{"compound": "Li2EuGeS4", "space_group": "I-42m", "system": "(100) face, 6.5 Å film", "method": "HISS", "largest on-site spin moment [μ_B]": 6.929}
{"compound": "Sn6SiO8", "space_group": "I-4m2", "system": "tellurium dopant on a tin site (TeSn), 1 in 12", "method": "r²SCAN+rVV10", "calculated maximum gap around the Fermi energy [eV]": 0.846, "calculated energy gap between occupied and unoccupied states [eV]": 0.846}
{"compound": "MgSc2SnO6", "space_group": "P-3m1", "system": "(10-10) face, 5.8 Å film", "method": "HSEsol", "electron affinity χ [eV]": 3.56}
{"compound": "MoCr8", "space_group": "I4/mmm", "system": "(101) face, 10.8 Å film", "method": "r²SCAN", "electronic DOS in a window of about ±0.2 eV centered on the Fermi energy [states/eV per atom]": 0.850}
{"compound": "PrFeSi", "space_group": "P4/nmm", "system": "(100) face, 4.0 Å film", "method": "PBEsol", "remark": "doubtful", "electronic DOS in a window of about ±0.2 eV centered on the Fermi energy [states/eV per atom]": 1.995, "spin polarization P close to the Fermi level [%]": 92.94, "largest on-site spin moment [μ_B]": 1.629}
{"compound": "MgTi3C", "space_group": "Pm-3m", "system": "neutral Mg-on-Ti antisite, 40-atom cell, from the pure elements", "method": "HSE06", "remark": "doubtful: it includes the strain energy of another functional's geometry", "formation energy E_f [eV]": 1.40}
{"compound": "RhCu7", "space_group": "Fm-3m", "system": "neutral carbon interstitial (C_i), 32-atom cell", "method": "PBEsol", "electronic DOS in a window of about ±0.4 eV centered on the Fermi energy [states/eV per atom]": 0.391}
{"compound": "SrCo2Ga9", "space_group": "P6/mmm", "system": "palladium dopant on a cobalt site (PdCo), 1 in 4", "method": "LDA", "electronic DOS in a window of about ±0.4 eV centered on the Fermi energy [states/eV per atom]": 0.301}
{"compound": "niobium monoxide", "space_group": "Pm-3m", "system": "lithium dopant on a niobium site (LiNb), 8.33% Li", "method": "r²SCAN", "electronic DOS in a window of about ±0.4 eV centered on the Fermi energy [states/eV per atom]": 0.325}
{"compound": "Rb2MgCl2Br2", "space_group": "I4/mmm", "system": "(100) face, 12.5 Å film", "method": "HSE06", "IP [eV]": 6.53}
{"compound": "titanium trisulfide", "space_group": "Cmcm", "system": "sheet, 1 layer", "method": "HSE06+D3", "average electron effective mass [m_e]": 0.54}
{"compound": "stannite Cu2HgSnTe4", "method": "PBEsol", "calculated energy gap between occupied and unoccupied states [eV]": 0.000}
{"compound": "cadmium iodide", "space_group": "P-3m1", "system": "sheet, 3 layers", "method": "rVV10", "electron affinity χ [eV]": 4.30}
{"compound": "Si2GeN4", "space_group": "P2_1/m", "system": "(010) face, 4.4 Å film", "method": "r²SCAN", "γ_surf [J/m2]": 2.88}
{"compound": "Ba2ZnSn", "space_group": "P21/m", "method": "PBEsol", "lowest q = 0 optical phonon frequency ν_opt (minus sign if imaginary) [cm^-1]": 34.81}
{"compound": "Sc2HfGa5", "space_group": "I4mm", "system": "neutral gallium-on-hafnium antisite defect (GaHf), 64-atom cell, from the pure elements", "method": "HSE06", "remark": "doubtful: it includes the strain energy of another functional's geometry", "formation energy E_f [eV]": 1.20}
{"compound": "Pd3Se2", "space_group": "R32", "system": "(0001) surface, 13.0 Å film", "method": "LDA", "work function φ [eV]": 5.53}
{"compound": "WRh3", "space_group": "P6_3/mmc", "system": "nickel dopant on a tungsten site (NiW), 1 in 6", "method": "r²SCAN", "electronic DOS in a window of about ±0.4 eV centered on the Fermi energy [states/eV per atom]": 0.803, "spin polarization P close to the Fermi level [%]": -1.96, "net μ_spin per cell [μ_B]": 2.099, "largest on-site spin moment [μ_B]": 1.083}
{"compound": "scheelite lutetium orthovanadate", "system": "(101) face, 13.5 Å film", "method": "HSE06", "mean nearest-neighbour distance [angstrom]": 1.787, "separation of the film's two opposite outermost atomic planes [angstrom]": 12.78, "shortest interatomic contact [angstrom]": 1.653}
{"compound": "PtAgO2", "space_group": "P2/m", "system": "mercury dopant on a silver site (HgAg) (site 2 of 2), 1 in 6", "method": "HSE06", "calculated maximum gap around the Fermi energy [eV]": 0.826, "calculated energy gap between occupied and unoccupied states [eV]": 0.000}
{"compound": "Cu2TlInS4", "space_group": "I-4", "system": "titanium dopant on an indium site (TiIn), 1 in 4", "method": "r²SCAN", "calculated energy gap between occupied and unoccupied states [eV]": 0.000}
{"compound": "Fe6Ge2P", "space_group": "P-62m", "system": "(10-10) face, 16.4 Å film", "method": "r²SCAN", "calculated E_gap [eV]": 0.00}
{"compound": "Ta2Ru3Pd3", "space_group": "Pmmm", "system": "zinc dopant on a palladium site (ZnPd) (next to 2 Pd, 6 Ru and 4 Ta), 1 in 12", "method": "PBEsol", "electronic DOS in a window of about ±0.4 eV centered on the Fermi energy [states/eV per atom]": 0.707}
{"compound": "AuGeP2", "space_group": "I-42d", "system": "neutral germanium-on-phosphorus antisite defect (GeP), 32-atom cell, from the pure elements", "method": "PET-OMat-S (machine-learned potential)", "formation energy E_f [eV]": 0.27}